Computed values

* Zr4Cd2O (C2/m), (31-1) surface: DFT-r2SCAN surface energy γ 1.5 J/m2
* rhombohedral ZrTiN2 (R-3m): DFT-PBEsol volume 11 Å³/atom
* In2AlP3 (Cc), carriers: holes: DFT-HSE06 mh* in the lightest direction (HSE06) 0.57 m_e, HSE06 hole effective mass along the heaviest direction 0.64 m_e, assured m*_DOS,h (HSE06) 0.88 m_e, hole Fermi surface complexity factor (HSE06) 1.7, assured hole complexity factor calculated with the HSE06 hybrid functional 1.7, smallest HSE06 direct gap between the top two valence bands near the band edge 0.02 eV
* Sr8Y3BiCu8Nb4O32 (P1): r2SCAN+U maximum local moment m_max 0.60 μB, μ0M 0.00 T, energy advantage of parallel spin alignment over the best alternative arrangement -171 meV per magnetic atom
* Sr3Ni2In3 (Cmcm): DFT-r2SCAN total magnetic moment per atom 0.0 μB/atom
* monoclinic Zn3TeSe2 (Cc), Se-site Si: r2SCAN+rVV10, against HSE06's band edges donor level below the CBM 2.00 eV, acceptor level above the VBM 0.92 eV, deepest defect level measured from the nearest band edge 0.92 eV, defect-related photoluminescence (PL) peak energy 1.15 eV, classical capture barrier height in the configuration coordinate diagram 1.63 eV
* rhombohedral Ca3Cu2Al7 (R-3m), (02-21) facet: DFT-r2SCAN surface energy γ 1.1 J/m2
* tetragonal In2TeS4 (I4/m): DFT-r2SCAN formation energy from the elements -0.5 eV/atom
* ilmenite-type cobalt metatitanate, (0001) facet: RPBE non-dissociative CO2 adsorption energy with the RPBE functional -0.08 eV
* Ni47Ge16Si (I4/mmm): DFT-r2SCAN formation energy from the elements -0.2 eV/atom
* trigonal Hf36AlSn18P17 (P-3m1): DFT-r2SCAN volumetric mass density 10.22 g/cm3, decomposition energy ΔEd (compound minus competing phases) 80 meV atom⁻¹, crystal binding energy relative to isolated atoms 5.69 eV/atom, DOS at the Fermi level 0.66 per eV per atom
* C14 TaMn2: DFT-r2SCAN bulk modulus B 119 GPa
* Rh7Sb (Fm-3m): DFT-r2SCAN current spin polarization (I_maj − I_min)/(I_maj + I_min) 0.00 %, ħω_p (minimum over directions) 5.61 eV, largest principal plasma frequency 5.61 eV, ρ0λ 6.9 10⁻¹⁶ Ω m², resistivity–mean free path product along the most favorable axis 6.9 10⁻¹⁶ Ω m², product of bulk resistivity and mean free path along the least favourable axis 6.9 10⁻¹⁶ Ω m²
* beta-antimony(III) bromide: r2SCAN+rVV10 modulus of rigidity (G) 6 GPa, elastic modulus 15 GPa
* monoclinic Cu2CdSnSeS3 (Cm), O in an interstitial position: the study of a defect (r2SCAN, against HSE06's band edges) defect formation energy at mid-gap under the most favorable growth conditions 2.21 eV, interstitial formation energy at mid-gap (elemental reference) -0.35 eV
* LaNi2ZnAl4 (Immm): revTPSS volumetric mass density 5.38 g/cm3, DOS at the Fermi level 0.39 per eV per atom